Simulation summary

crystal & space group & case & functional & remark & electron affinity [eV] \\
\hline
Ca$_3$N$_2$ & #164 & (10$\bar{1}$1) surface, film 17.8 angstroms in thickness & r2SCAN+D3(BJ) & - & 1.33 \\
ZrIrP & #62 & (100) surface, film 6.5 angstroms in thickness & r2SCAN+SOC & - & 4.52 \\
Ga$_2$AlNAs$_2$ & #8 & (010) surface, film 7.5 angstroms in thickness & vdW-DF & - & 3.80 \\
HfSe$_2$ & - & Te at the Se position (Te$_\text{Se}$) in a sheet, 1 out of 32 & vdW-DF3-opt1 & - & 5.10 \\
LiSrP & #194 & (11$\bar{2}$0) surface, film 10.9 angstroms in thickness & r2SCAN & - & 2.17 \\
Mg2HgSe3 & Cc & (010) surface, 12.7 Å film & LDA & - & 4.62 \\
Si$_2$GeSn & #42 & (010) surface, H-capped slab of thickness 14.5 Å & LDA & - & 3.97 \\
LiPF$_6$ & #225 & (001) surface, film 14.6 angstroms in thickness & PBEsol & - & 2.19 \\
Fr$_2$TeS$_2$ & #36 & (110) surface, film 12.8 angstroms in thickness & HSE06 & - & 1.57 \\
Cs$_2$SbOF$_5$ & #107 & (100) surface, film 9.5 angstroms in thickness & HSE06 & - & 2.11 \\
Ca2HfO4 & Pbam & (100) surface, 5.7 Å film & vdW-DF-C09 & - & 2.87 \\
CdZnSSe & #6 & (010) surface, film 6.0 angstroms in thickness & PBEsol & - & 3.87 \\
HgZn$_2$Te$_3$ & #119 & (100) surface, film 6.6 angstroms in thickness & PBEsol & - & 3.76 \\
Ca2CdO3 & Immm & (001) surface, 20.0 Å film & LDA & - & 2.32 \\
chalcopyrite CuGaTe$_2$ & #122 & (110) surface, film 4.2 angstroms in thickness & r2SCAN & - & 3.69 \\
plumboselite (Pb3SeO5) & Cmc21 & sheet, 1 layer & HSE06 & - & 1.98 \\
SnSSe & - & neutral antisite S on the Se sublattice (S$_\text{Se}$) in a sheet, 24-site supercell & MS0 & - & 5.10 \\
GaAl$_4$As$_2$Sb$_3$ & #8 & (010) surface, film 6.3 angstroms in thickness & r2SCAN+rVV10 & - & 4.88 \\
IrSbS & #29 & (010) surface, film 6.0 angstroms in thickness & r2SCAN+rVV10 & - & 4.58 \\
HfSn2S6 & C2/m & sheet, 1 layer & r2SCAN & - & 5.54 \\
Al$_2$GaB$_3$N$_6$ & #157 & (10$\bar{1}$0) surface, film 8.6 angstroms in thickness & PBEsol & - & 2.52 \\
BaAg2SiSe2Te2 & C2 & (100) surface, 14.7 Å film & TASK & doubtful: the cells may differ in a second way, such as a distortion that only some of them made, so their differences needn't come from the stated change & 3.09 \\
Ga2NP & - & (110) film, about 9 Å thick (on the ordered crystal's own axes), with As for the outermost P & PBEsol & - & 3.94 \\
SnI$_2$ & #12 & free-standing 2D crystal, 1 layer thick & optB88-vdW & - & 4.02 \\